| compound | symmetry | system | method | result |
|---|---|---|---|---|
| triclinic Cu2HPTe4 | P1 | - | SevenNet-0 (machine-learned potential) | enthalpy of formation 0.04 eV atom⁻¹ |
| trigonal Ca2Al2Te5 | P-3m1 | -0.8% biaxial strain parallel to (0001) | HSE06+D3 | computed minimum vertical band gap 1.132 eV; E_strain 1.007 meV per atom; average in-plane stress (tensile positive) -0.600 GPa |
| chalcopyrite-type zinc silicon diphosphide | - | -1.6% biaxial strain parallel to (110) | DFT-PBEsol | V/N 18.3 Å³/atom |
| trigonal CaPb2Te3 | P-3m1 | - | N12-SX | computed E_gap 1.66 eV |
| monoclinic PbSnZn2Te4 | C2/m | - | MS-PBEl | electronic DOS in a window of about ±0.2 eV centered on the Fermi energy 0.267 states/eV per atom |
| tetragonal Hf2Ir2Co2GaAl | P-4m2 | -0.8% biaxial strain parallel to (001) | DFT-PBEsol | electronic DOS in a window of about ±0.2 eV centered on the Fermi energy 0.412 states/eV per atom; spin polarization ratio near the Fermi energy 36.04 %; max. atomic spin moment m_s 0.878 Bohr magnetons; E_strain 1.347 meV per atom; average in-plane stress (tensile positive) -1.721 GPa |
| trigonal BaAl2Hf2O8 | P-3 | in the unit cell of BaAl2Ti2O8 | SevenNet-l3i5 (machine-learned potential) | C44 18.10 GPa; Voigt-Reuss-Hill Poisson ratio ν_VRH 0.394; longitudinal sound velocity v_l (polycrystalline) 4.879 km/s; aggregate shear-wave velocity V_S 2.041 km/s; θ_D^el 267.7 K |
| tetragonal TaRuFe2 | P4/mmm | - | PBEsol+SOC | net magnetic moment μ 0.62 μB per atom |
| Ta5CoSi2 | P-4m2 | - | DFT-r2SCAN | bulk modulus B 213 GPa |
| rhombohedral CsCrSe2 | R-3m | - | DFT-PBEsol | V/N 25.2 Å³/atom |
| Ni6Al5Ge | Cmmm | - | SOGGA | electronic DOS in a window of about ±0.4 eV centered on the Fermi energy 0.406 states/eV per atom |
| Ru6AlSi | P4/mmm | - | PBEsol+SOC | computed E_gap 0.00 eV |